[DFT (r2SCAN)] rhombohedral MgInGaO4 (magnesium indium gallium oxide) (R3m): electronic dielectric permittivity εel (r2SCAN meta-GGA) = 3.67
[DFT (r2SCAN)] tetragonal Cd4Te2SeS (I-42m): electronic dielectric permittivity εel (r2SCAN meta-GGA) = 6.89